PET-OMat-S (machine-learned potential) run on Sc3TaNb2C6 (C2/m), neutral Nb on the Sc site (NbSc) (site 2 of 2), 36-atom supercell, elemental reference states finished: defect formation energy = -0.14 eV
r2SCAN+SOC run on WTiSn2S8 (C2/m), neutral S vacancy defect (VS) (next to 2 Sn and 1 Ti), 24-atom supercell, elemental reference states (remark: doubtful: it includes the strain energy of another functional's geometry) finished: defect formation energy = 0.70 eV
r²SCAN run on Ba5LaO6 (C2/m), neutral He interstitial (He(i)), 36-atom supercell, elemental reference states finished: defect formation energy = 0.98 eV
r²SCAN run on CaPd2Zn2 (I4/mmm), neutral Zn vacancy defect (VZn) (4-fold site), 30-atom supercell, elemental reference states finished: defect formation energy = 1.16 eV
GGA-PBEsol run on SnHf2MoS8 (C2/m), neutral S vacancy defect (VS) (next to 2 Hf and 1 Sn), 24-atom supercell, elemental reference states finished: defect formation energy = 1.93 eV
HSE run on ordered Hf0.5Zr0.5C (P-3m1), neutral Zr vacancy defect (VZr) (site 1 of 2), 36-atom supercell, elemental reference states (remark: doubtful: it includes the strain energy of another functional's geometry) finished: defect formation energy = 10.88 eV
optB88-vdW run on Ba2ScPd4Sb3 (P-4m2), neutral Sb vacancy defect (VSb) (4-fold site), 30-atom supercell, elemental reference states (remark: doubtful: it includes the strain energy of another functional's geometry) finished: defect formation energy = 3.38 eV
MS0 run on Y6As2SbBi3 (P-1), neutral Sb-on-As antisite, 36-atom cell, from the pure elements (remark: doubtful: it includes the strain energy of another functional's geometry) finished: defect formation energy = 0.78 eV
PET-MAD-S 1.6 (machine-learned potential) run on ordered Mg0.2Hg0.8Te (Cm), neutral Te vacancy defect (VTe) (site 2 of 5), 30-atom supercell, elemental reference states finished: defect formation energy = 1.58 eV
SOGGA run on Ag2Cr3TaS8 (P2/m), neutral H interstitial, 28-atom cell, from the pure elements (remark: not the ground state; doubtful: it includes the strain energy of another functional's geometry) finished: defect formation energy = 2.09 eV
GGA-PBEsol run on Y2NCl3 (Pbcn), neutral Cl vacancy defect (VCl) (8-fold site), 24-atom supercell, elemental reference states (remark: doubtful) finished: defect formation energy = 4.24 eV
DFT-LDA run on ordered Si0.5Ge0.25Sn0.25 (Pmm2), neutral Ge vacancy defect (VGe) (next to 4 Si), 32-atom supercell, elemental reference states finished: defect formation energy = 3.25 eV